Computed values

At the ωB97M-V/SMD//B3LYP-D4 level, the first transition state in the aqueous cleavage of the Si-N bond of SiF3-N(SiH3)2 (a cluster model of silicon nitride) by HF2⁻ with NH4⁺ (3 further explicit waters, etchant at 1 mol/L, its parts already together, associative path; at this point: Si-F forms) shows a WBI(Si–N_leaving) of 0.81, an IAO net charge q(Si) of the central atom of 2.03 e, an IAO partial charge of the leaving nitrogen atom of -1.35 e and a bond order (Wiberg) of the nascent Si–F bond of 0.13.
According to DFT (r2SCAN), Pt on Si's site in α-quartz SiO2 in P3221 (net spin 1 μB at charge -3 and 0 μB at charge -4) (remark: one charge is never the lowest (negative U); an unsure charge correction; such barriers missed their lab check, and real ones can be far lower) has a classical electron capture barrier at charge -3 from the configuration coordinate diagram of 0.20 eV and a Marcus barrier for conduction-band electron capture by the -3 charge state of 0.19 eV.
At the HSE06 ΔSCF level, a Zn atom (bonded to 4 O at 1.90 to 2.07 Å; 6.1 Å into the amorphous In3GaZn2O8 from the interface) in a stack of amorphous In3GaZn2O8 capped with amorphous HfO2 (remark: atoms' shifts narrowly missed their lab check; one small model of the interface) shows a Zn 2p binding energy shift relative to the average inside the amorphous In3GaZn2O8 of 0.10 eV.
According to RPBE//r2SCAN+rVV10, the reaction GeH3* + H* → GeH2* + H2(g) (elimination from an adsorbed fragment; the group's H leaves with the other site's H, and its Ge atom bonds to that site) at the two atoms of one dimer (Si-GeH3 and Si-H) on H-terminated Si(001)-(2×1) except at the reaction site (2.36 nm² cell) (remark: not checked against measurements; a lower path may exist; the saddle may be that of another motion) has a forward reaction barrier, Ea,fwd of 2.45 eV and a reverse activation barrier measured from the adsorbed final state of 1.27 eV.
According to rev-vdW-DF2//r2SCAN+rVV10, HfCl4 adsorbed on a full inhibitor layer of benzenethiol (bound by PhSH + OH* → C6H5S* + H2O; 4.2 per nm²), less one molecule per cell, on amorphous HfO2 surface with an OH density of 6.7 nm⁻² (1.19 nm² cell) (remark: not checked against measurements; one patch of a glass that a learned potential made) has an E_ads of the molecule (negative = bound) of -0.99 eV.
At the transition-state theory on rev-vdW-DF2//r2SCAN+rVV10 level, the etch step (*N)2(*NH)SiF + H2O(g) → (*N)2SiF(OH)···*NH2 (H2O adding across the Si-N back bond (to *NH); biaxially strained by +4%) on NH2/NH-terminated β-Si3N4(0001) (6.0 NH2/nm², 6.0 NH/nm²) (1.62 nm² cell) (remark: r2SCAN+rVV10 missed its lab check on barriers) shows a log10 of the forward rate per vacant site (s⁻¹) from the gas at a reactant partial pressure of 1 Torr and 25 °C of -15.2, a log10 of the forward rate per vacant site (s⁻¹) from the gas at a reactant partial pressure of 1 Torr and 250 °C of -8.0, a log10 of the forward rate per vacant site (s⁻¹) from the gas at a reactant partial pressure of 1 Torr and 600 °C of -4.1, a log10 of the rate constant in s⁻¹ for reaction from the adsorbed state at 25 °C of -11.9, a log10 of the rate constant in s⁻¹ for reaction from the adsorbed state at 250 °C of -2.3 and a log10 of the rate constant in s⁻¹ for reaction from the adsorbed state at 600 °C of 2.7.
At the PBEsol ΔSCF on r2SCAN+rVV10 geometries level, an Al atom (in C4H10Al; bonded to 2 C, and to 4 Mo of the surface) of reacted AlEt3 (split into C4H10Al (on Mo) and C2H5 (on Mo)) on adsorbate-free Mo (110) facet (coverage 0.89 per nm²) (remark: not checked against measurements; other products may be lower) shows a core-level Al 2p3/2 binding-energy shift (relative to Al bonded to 3 C in gaseous AlEt3, after adding the adsorbate-free surface's work function) of -1.94 eV.
According to r2SCAN-D4//PBE0-D3(BJ), the gas-phase reaction GeCl2(OH2) → GeCl2 + H2O (remark: not checked against measurements) has a bond dissociation enthalpy, ΔH_298 of 57.5 kJ mol⁻¹.